First-principles data

Crystal & Symmetry & Case & Functional & Result \\
\hline
Co6NbTi5 & No. 71 & - & DFT (PBEsol) & electronic density of states near the Fermi level (within about 0.4 eV) 0.920 states/eV per atom; arithmetic mean of the Voigt and Reuss shear moduli 55.75 GPa; isotropic Young's modulus in the Voigt–Reuss–Hill (VRH) scheme 153.1 GPa; ν (Hill average) 0.373; longitudinal wave speed c_L in a polycrystal 6.061 km s⁻¹; polycrystalline transverse sound velocity 2.730 km s⁻¹ \\
InAgScY & No. 216 & neutral V(Sc), 32-atom simulation cell & DFT (r2SCAN) & electronic density of states near the Fermi level (within about 0.4 eV) 0.692 states/eV per atom \\